First-principles data

Ta5WMo4 in P4/mmm, (110) surface, 6.8 Å film | HISS | vacuum work function: 4.9 eV
Ba2Zn(110) surface in I4/mmm, no. 139, 11.5 Å film | r²SCAN | vacuum work function: 2.4 eV
MoNi3(001) surface in Pmmn, no. 59, 8.8 Å film | AM05 | vacuum work function: 4.1 eV
Co3Cu, (11-20) slab, about 7 Å thick ({110} on the underlying cubic axes), with Pt for the outermost Cu | BEEF-vdW | vacuum work function: 4.8 eV
Zr8Au in I4/mmm, (100) surface, 4.8 Å film | r2SCAN+SOC | vacuum work function: 3.3 eV
Hf3RuPd2, (110) slab, about 9 Å thick, with Cu for the outermost Pd | HSE06 | vacuum work function: 4.0 eV
YPd2Sn2(100) surface in P4/nmm, no. 129, 4.4 Å film | r2SCAN+SOC | vacuum work function: 4.1 eV
Y3Pt2AgIn3 in P-62m, (10-10) surface, 13.3 Å film | LDA | vacuum work function: 3.7 eV
La3Pt2Cu4, (001) film, about 8 Å thick ({10-11} on the underlying hexagonal axes) | vdW-DF | vacuum work function: 2.9 eV
Ti10Sn7(10-11) surface in P-31m, no. 162, 8.7 Å film | r²SCAN | vacuum work function: 3.8 eV
TiNiCu2, (001) slab, about 10 Å thick ({001} on the underlying tetragonal axes), with Co for the outermost Cu | optB86b-vdW | vacuum work function: 4.6 eV
W5Ag3 in Immm, (100) surface, 8.3 Å film | HSE06 | vacuum work function: 4.0 eV